Computed values

orthorhombic Ti2TaSn (Cmcm, No. 63) was studied in MS0, where its heat of formation equals -0.34 eV/atom. Within HSE12, rhombohedral Ba2AuAl2 (R-3m, No. 166) is found to have a mean atomic volume of 35.6 Å^3/atom. Within PET-OMat-S (machine-learned potential), BaSrZn2Si2 (P-3m1) is found to have a minimum optical phonon frequency ω_min at the Γ point (imaginary modes negative) of 74.41 cm⁻¹. BaSrCuO2Se (I4/mmm) (+1.5% biaxial strain in the (001) plane) was studied in r²SCAN+SOC, where its electronic DOS in a window of about ±0.4 eV centered on the Fermi energy equals 0.339 states/eV per atom, its strain-induced change in total energy equals 5.367 meV atom⁻¹ and its mean in-plane stress (negative in compression) equals 2.848 GPa. orthorhombic calcium disulphide (CaS2) (Immm, No. 71) was studied in r²SCAN (remark: without LO-TO splitting), where its highest phonon wavenumber at q = 0 (without LO–TO splitting) equals 489 cm⁻¹. Within SCAN+rVV10, orthorhombic RbKAu2SeS (Amm2, No. 38) is found to have a mean atomic volume of 29.3 Å^3/atom. TiAuAl (P-62m) (on the lattice of TiIrAl) was studied in r²SCAN, where its electronic DOS in a window of about ±0.2 eV centered on the Fermi energy equals 0.804 states/eV per atom. Sr2SnO4 (Cmce) (-3% biaxial strain in the (100) plane) was studied in r²SCAN, where its mean atomic volume equals 14.3 Å^3/atom. Within r²SCAN, tetragonal Pd3AgCu2 (P4/mmm, No. 123) is found to have a ρab (phonon-limited, 300 K) of 3.140 μΩ cm, a phonon contribution to the c-axis resistivity at 300 K of 4.720 μΩ cm, an electron-phonon coupling parameter of 0.121 and an electron mean free path λ (300 K) of 44.21 nm. Within GW (G0W0 from HSE06), CaGeAs2O8 (C2/m) is found to have a calculated band gap Eg of 6.19 eV. trigonal Be2CdZn3Se6 (P3m1, No. 156) was studied in PBEsol, where its me* equals 0.13 mₑ. Within MN12-SX, orthorhombic ordered Ga0.5Al0.5N (Pmmn, No. 59) ((100)-plane biaxial strain: -1%) is found to have a calculated band gap Eg of 4.03 eV. When ZnGeAs2 (I-42d) is measured, the formation enthalpy is -73.2 kJ/mol, or -0.19 eV/atom. chalcopyrite zinc germanium diarsenide was studied in HSE06, where its heat of formation equals -0.24 eV/atom. Within B1WC, Al4As3Sb (P3m1) (on the lattice of Ga4As3Sb) is found to have a calculated lowest direct band-gap energy E_dir of 1.429 eV. Within HSE06, CaRuGa2 (P4/mmm) is found to have an electronic DOS in a window of about ±0.2 eV centered on the Fermi energy of 0.279 states/eV per atom, an average vF of 6.826 10⁵ m/s, a Hill-averaged shear modulus GH of 60.10 GPa, an E_Hill of 147.8 GPa, a second-order elastic constant C11 of 175.8 GPa and a second-order elastic constant C12 of 56.82 GPa. RbLiZnF6 (P312) (-1.5% uniaxial strain along [0001]) was studied in PBEsol, where its calculated band gap Eg equals 0.00 eV. monoclinic AgCNS (at 8 GPa) was studied in MN15, where its calculated lowest direct band-gap energy E_dir equals 5.107 eV. tetragonal CsNaMg2As2 (P4mm, No. 99) was studied in PBEsol, where its me* equals 0.13 mₑ. monoclinic ordered In0.25Ga0.75Sb (Pm, No. 6) was studied in MACE-MPA-0+D3(BJ) (machine-learned potential), where its mean atomic volume equals 30.1 Å^3/atom. Within PBEsol, rhombohedral Zr2PdN (R3m, No. 160) is found to have a second-order elastic constant C13 of 123.8 GPa, a second-order elastic constant C33 of 311.2 GPa, a second-order elastic constant C44 of 55.94 GPa, an isotropically averaged Drude plasma energy of 3.366 eV, an intraband plasma frequency ωp (E ∥ ab) of 3.929 eV and a ħω_p,c of 1.762 eV. ZnSiGeO5 (C2/c) was studied in HSE06, where its calculated band gap Eg equals 4.46 eV. Within r²SCAN+rVV10, monoclinic rubidium ozonide (RbO3) (P2_1, No. 4) is found to have a mean atomic volume of 16.2 Å^3/atom. orthorhombic Cu3TaS2Te2 (Cmm2, No. 35) (at 4 GPa) was studied in PBEsol, where its low-frequency dielectric constant equals 9.8. Hf2TiN2 (R-3m) (on the lattice of Hf2ZrN2) was studied in WC, where its electronic DOS in a window of about ±0.2 eV centered on the Fermi energy equals 0.530 states/eV per atom.